formula	space group	case	theory	DOS within ~0.4 eV of EF [states/eV per atom]	spin polarisation near the Fermi level [%]	M_tot per cell [Bohr magnetons]	largest on-site spin moment [Bohr magnetons]
Co2 Ni1 S4	I4_1/amd	Cr replacing Ni (CrNi), 1 in 4	r2SCAN	0.477	12.31	2.736	2.698